We ran one-shot HSE06 on r2SCAN+rVV10 orbitals and geometries on an isolated slab with 6 metal-atom layers built from bulk P42/nmc ZrO$_{2}$ in the (110) orientation (hkl in the 3.6 × 3.6 × 5.2 Å cell setting, O → 2 F substitution at a coverage of 2 per 26 Å² on each surface) (remark: not checked against measurements; it may have no barrier to the lower form; only metastable; the k-mesh can miss a band edge) and found that its electron affinity (from the bulk band edge, face with the higher vacuum level) is 3.23 eV and its electron affinity (from the bulk band edge, face with the lower vacuum level) is 3.11 eV. When a full inhibitor layer of aniline (bound by aniline → C6H6N* + H*, opening a bond of the surface) on 2×1 reconstruction of Si(100) with one NH$_{2}$ and one H coadsorbed on each dimer and NH$_{2}$ at the same end of every dimer in a row (1.18 nm² periodic slab, molecular surface concentration 2.5 nm⁻²) is calculated with rev-vdW-DF2//r2SCAN+rVV10 (remark: r2SCAN+rVV10 missed its lab check on layers' densities and losses; this layer may not form), the mean reaction energy per molecule is -0.64 eV and the reaction energy of putting back the most weakly held molecule is -0.66 eV. We ran r²SCAN on an O atom (bonded to 2 Ga and 2 Zn at 1.83 to 2.21 Å) in amorphous 1:3:6 indium-gallium-zinc oxide (melt-quench model no. 2, without defects) (remark: such values missed their lab check; a learned potential made the glass) and found that its quadrupole coupling C_Q of ¹⁷O is -3.05 MHz and its field-gradient asymmetry η is 0.71. We ran r2SCAN+rVV10 on monoclinic P21/c HfO$_{2}$ with 12.5% cation-site Nd doping and 3.12% of O sites vacant for charge compensation (fully relaxed Hf$_{28}$Nd$_{4}$O$_{62}$ supercell, one special quasi-random structure) and found that its mean static permittivity (at fixed strain) is 17.8, its lowest principal static permittivity (at fixed strain) is 15.3, its middle principal static permittivity (at fixed strain) is 18.4 and its highest principal static permittivity (at fixed strain) is 19.8. We ran rev-vdW-DF2 on the band of the bend of OH bonded to two Al (the highest in wavenumber of 4 such; one mode per cell) at the reacting site after the step O-H* + O-HfCl3* → (O)2HfCl2* + HCl (earlier: HfCl4 binds at O-H and loses Cl as HCl) on hydroxylated α-Al$_{2}$O$_{3}$(0001) (15.3 bridging OH/nm²) (1.4 nm² per periodic cell) (remark: not checked against measurements; the product may have lower forms) and found that its infrared intensity (per cell, field normal to the surface) is 0.3 km/mol. When a tantalum monovacancy next to a silicon atom occupying a tantalum lattice site in theta-tantalum(III) nitride (in the lowest-energy configuration along its migration path) is calculated with PBEsol (remark: not checked against measurements), the relaxation volume is -4.7 Å³, the local moment on the solute is 0.0 μB and the change in the total moment from the defect is 0.0 μB. We ran r²SCAN on a Ga atom (with a share of the trapped electrons; neighbours O at 1.89, 1.92 and 1.93 Å; nearest metal Ga at 2.47 Å; 1.39 Å from the defect) at an O vacancy (charge 0; the missing O was bonded to 2 Ga and 1 Zn; nearest metals Ga at 1.4 Å, Ga at 1.4 Å, Zn at 2.1 Å, In at 3.1 Å and Zn at 3.2 Å) in amorphous 1:1:2 indium-gallium-zinc oxide (remark: not checked against measurements; a learned potential made the glass; with the core hole its sign may differ) and found that its initial-state Ga 1s binding-energy shift (relative to its element's mean in the defect-free film) is 0.57 eV and its initial-state Ga 1s binding-energy shift (relative to the same atom without the defect) is 0.78 eV. When the gas-phase dissociative electron attachment e⁻ + ZnCl(Me-amd) → ZnCl + Me-amd⁻ (Me-amd: N,N'-dimethylacetamidinato) is calculated with B2GP-PLYP-D3(BJ)//ωB97X-D3(BJ) (remark: not checked against measurements), the thermochemical threshold energy at 0 K is 2.05 eV. We ran transition-state theory on rev-vdW-DF2//r2SCAN+rVV10 on the reaction [C4H9O3P]H* + Hf(NEtMe)4 → [C4H9O3P]Hf(NEtMe)3* + HNEtMe (Hf(NEtMe)4 = tetrakis(ethylmethylamido)hafnium) at a full inhibitor layer of butylphosphonic acid (bound by BuPO3H2 + OH* → PC4H10O3* + H2O; 3.4 per nm²) on a-SiO$_{2}$ (4.1 OH/nm²) (lateral cell area 1.45 nm², under 10 Pa of gas) (remark: not checked against measurements; a chelated product may be lower; from a constrained structure, not a true saddle; one patch of a glass that a learned potential made; the slab has a lower form; the top may be a constrained point on the way into the layer; with estimated vibrations) and found that its log10 of the reverse rate constant in s⁻¹ (250 °C) is -2.0. When a Cl atom (in Cl3Hf; bonded to Hf) of the adsorbed product of the step HfCl4 → HfCl3* + Cl* on clean m-HfO$_{2}$($\bar{1}$11) (areal coverage of 0.76 per square nanometer) is calculated with PBEsol ΔSCF on r2SCAN+rVV10 geometries (remark: not checked against measurements; the product may have lower forms), the core-level Cl 2p3/2 binding-energy shift (relative to Cl bonded to Hf in gaseous HfCl4) is -1.77 eV. We ran r2SCAN on HSE06 geometries on a titanium atom occupying a silicon lattice site in β-trisilicon tetranitride (charge -1, spin 1/2, about Cs symmetry, nucleus: Ti with 4 N at 1.93 to 1.99 Å, part of the defect and with the most spin) (remark: transition-metal guests' couplings missed their lab check; the orbital term is left out, and may be large; in a test radical the isotropic part was over 25% off the all-electron value) and found that its axial ⁴⁷Ti hyperfine coupling b (A∥ = a + 2b) is -13.6 MHz. We ran optB88-vdW//rev-vdW-DF2 on the dissociation of adsorbed CF$_{3}$C(O)O into adsorbed CF$_{3}$CO and O on Ru(0001) (remark: the same calculation in rev-vdW-DF2 missed its lab check) and found that its activation barrier from the adsorbed reactant is 0.75 eV. We ran one-shot HSE06 on r2SCAN+rVV10 orbitals and geometries on an unsupported (010) nanosheet comprising 6 cationic layers of antipolar Pbca-Hf$_{0.5}$Zr$_{0.5}$O$_{2}$ (indexed using lattice parameters 10.0, 5.2 and 5.1 Å, alternating planes of hafnium and zirconium, uptake of 2 H$_{2}$O per 51 Å² cell on each face) (remark: not checked against measurements; sensitive to the arrangement of H; the k-mesh can miss a band edge) and found that its ionisation energy (face with the higher vacuum level) is 7.89 eV, its ionisation energy (face with the lower vacuum level) is 7.63 eV, its electron affinity (face with the higher vacuum level) is 2.38 eV, its electron affinity (face with the lower vacuum level) is 2.12 eV and its calculated band gap (counting any surface states) is 5.51 eV. We ran HSE06 ΔSCF on r2SCAN+rVV10 geometries on a C atom (in C2H5O; bonded to 2 H, O and C) of reacted Si(OEt)4 (split into C6H15O3Si (on O and Zn) and C2H5O (on Zn)) on bare a-InGaZnO$_{4}$ surface (areal coverage of 0.86 per square nanometer) (remark: its lab check passed, but had no case like this; one small patch, and a learned potential made the glass; other products may be lower) and found that its core-level C 1s binding energy (from the vacuum level of the adsorbate-free surface, calibrated to one measured line) is 291.93 eV. When a sodium atom occupying a zinc lattice site next to an aluminum atom occupying a zinc lattice site in ZnO (zinc monoxide) (charge 0, atom: Na with 4 O at 2.16 to 2.23 Å, part of the defect) is calculated with PBEsol ΔSCF on r2SCAN geometries (remark: such values missed their lab check, which had only other elements), the core-level Na 1s binding-energy shift (relative to Na on Zn's site at charge -1) is 0.54 eV. We ran r2SCAN+rVV10//rev-vdW-DF2 on the reaction chd* → cyclo[CH2CHCHCHCHCH]* + H* on Ru/Si-terminated CsCl-type RuSi(110) (chd: 1,3-cyclohexadiene) (remark: not checked against measurements) and found that its reaction energy (each species adsorbed separately) is 0.17 eV.